Calculated properties

DD-RSH-CAM predicts that zinc incorporated on the niobium sublattice in B-niobia [C2/c] (remark: a charge may not be stable) has a (2+/+) defect level above the top of the valence band of 1.72 eV, a (2+/+) defect level below the bottom of the conduction band of 3.10 eV, a (+/0) defect level above the top of the valence band of 1.80 eV and a (+/0) defect level below the bottom of the conduction band of 3.01 eV.

r2SCAN meta-GGA gives the vacancy-lanthanum pair (V$_{\mathrm{O}}$–La$_{\mathrm{Al}}$) in alpha-aluminium oxide (total spin moment of 0 μB in the +2 charge state and 1 μB in the +1 charge state, with a metastable structure in the +2 charge state) (remark: this method missed its lab check) a (2+/+) defect level above the top of the valence band of 3.07 eV and a (2+/+) defect level below the bottom of the conduction band of 4.08 eV.

HISS predicts that an interstitial hydrogen atom in bixbyite yttrium(III) oxide (total spin moment of 1 μB in the 0 charge state and 0 μB in the -1 charge state, with a metastable structure in the 0 charge state) (remark: one charge is never the lowest (negative U); this method missed its lab check) has a (0/−) defect level above the top of the valence band of 2.31 eV and a (0/−) defect level below the bottom of the conduction band of 4.11 eV.

DD-PBE0 on r2SCAN geometries predicts that an extra W atom in amorphous SiO2 of ordinary density, built by bond switching (mean over cells' lowest sites) (remark: not checked against measurements; the glass is a bond-switching model; this method may prefer other sites) has a (2+/+) defect level above the top of the valence band of 5.57 eV and a (+/0) defect level above the top of the valence band of 6.29 eV.